Simulation summary

Within LDA, manganese gold phosphide (MnAuP) (space group No. 189) is found to have a density of states within about 0.2 eV of the Fermi energy of 0.764 states/eV per atom, a spin polarisation near the Fermi level of -29.50 % and a highest spin moment of any atom of 3.038 μB.
Within GLLB-SC, 8H-zinc sulfide ((0001)-plane biaxial strain: +2%) is found to have an electron band mass of 0.20 mₑ. In the lab, unstrained ZnS (phase not stated) shows an electron mass of 0.28 m_e (300 K).